Computed values

YAG (Y3Al5O12) in Ia-3d, Mo on Al's site, on the 16a site with 6 O neighbours at a mean 1.92 Å | HSE06 | zero phonon line (hole capture at charge 0): 3.51 eV | relaxation energy (hole capture at charge 0): 1.07 eV | mean phonon energy (hole capture at charge 0): 80 meV | lower bound on the Huang Rhys factor (hole capture at charge 0): 13.4 | classical barrier to nonradiative capture (hole capture at charge 0): 1.40 eV | emission peak if radiative (hole capture at charge 0): 2.44 eV
cubic BP, F_P | HSE06 | zero phonon line (electron capture at charge +1): 1.16 eV | relaxation energy (electron capture at charge +1): 0.10 eV | mean phonon energy (electron capture at charge +1): 73 meV | lower bound on the Huang Rhys factor (electron capture at charge +1): 1.4 | classical barrier to nonradiative capture (electron capture at charge +1): 2.75 eV | emission peak if radiative (electron capture at charge +1): 1.06 eV
AlSb, Fe_i | DD-RSH-CAM (remark: a lower state may be missing; not converged with the cell's size; this method missed its lab check on levels) | zero phonon line (electron capture at charge +2): 1.15 eV | relaxation energy (electron capture at charge +2): 0.12 eV | mean phonon energy (electron capture at charge +2): 35 meV | lower bound on the Huang Rhys factor (electron capture at charge +2): 3.5 | classical barrier to nonradiative capture (electron capture at charge +2): 2.16 eV | emission peak if radiative (electron capture at charge +2): 1.03 eV
HfZrO4 in P-1, interstitial B, an ordered alloy | r2SCAN with HSE06 band edges (remark: a lower state may be missing) | zero phonon line (hole capture at charge +1): 3.51 eV | relaxation energy (hole capture at charge +1): 1.78 eV | mean phonon energy (hole capture at charge +1): 70 meV | lower bound on the Huang Rhys factor (hole capture at charge +1): 25.6 | classical barrier to nonradiative capture (hole capture at charge +1): 0.42 eV | emission width at 300 K (hole capture at charge +1): 0.89 eV
zircon (ZrSiO4), Ti_Zr | DD-RSH-CAM (remark: this method missed its lab check on levels) | zero phonon line (hole capture at charge -1): 4.06 eV | relaxation energy (hole capture at charge -1): 1.05 eV | mean phonon energy (hole capture at charge -1): 87 meV | lower bound on the Huang Rhys factor (hole capture at charge -1): 12.2 | classical barrier to nonradiative capture (hole capture at charge -1): 2.15 eV | emission peak if radiative (hole capture at charge -1): 3.01 eV
monoclinic HfO2, Li_i | HSE06 (remark: a lower state may be missing; the carriers may be the host's own; this method missed its lab check on levels) | zero phonon line (hole capture at charge 0): 5.43 eV | relaxation energy (hole capture at charge 0): 0.91 eV | mean phonon energy (hole capture at charge 0): 65 meV | lower bound on the Huang Rhys factor (hole capture at charge 0): 13.8 | classical barrier to nonradiative capture (hole capture at charge 0): 5.65 eV | emission peak if radiative (hole capture at charge 0): 4.52 eV
Si, Ag_Si | DD-RSH-CAM | zero phonon line (electron capture at charge +1): 0.70 eV
C in No. 227, Ba_C | r2SCAN with HSE06 band edges (remark: not converged with the cell's size) | zero phonon line (electron capture at charge +1): 3.45 eV | relaxation energy (electron capture at charge +1): 0.27 eV | mean phonon energy (electron capture at charge +1): 79 meV | lower bound on the Huang Rhys factor (electron capture at charge +1): 3.5 | classical barrier to nonradiative capture (electron capture at charge +1): 9.23 eV | emission width at 300 K (electron capture at charge +1): 0.36 eV